Calculated properties

When a vacuum-separated ZrO<sub>2</sub> (101) slab containing 6 cation planes and constructed from the tetragonal structure (space group P42/nmc) ((hkl) on the 3.6 × 3.6 × 5.2 Å cell, no adsorbates, 1 Hf replacing Zr per 45 Å² in-plane cell, dopants in the first subsurface cation plane) is calculated with one-shot HSE06 on r²SCAN+rVV10 orbitals and geometries (remark: not checked against measurements), the solution energy (taking up monoclinic HfO2 and giving off monoclinic ZrO2) is 0.055 eV per Hf.